Simulation summary

oxygen adsorbed on a single atomic layer of platinum on iridium (111) after a dose of 1000 langmuir of O2 at 400 kelvin
functional: the mean of r²SCAN and BEEF-vdW
differential E_ads(O) at final coverage: -0.636 eV
average O adsorption energy: -0.567 eV

Σ5(100) twist GB of Cu with its roomy and tight lattice sites both vacant
functional: PET-MAD (a learned potential, grain ang: 12.5, relaxed ang: 9)
segregation energy normalised per defect: -0.358 eV
grain-boundary energy γGB: 1.66 J/m2
excess volume per unit area: 0.761 angstrom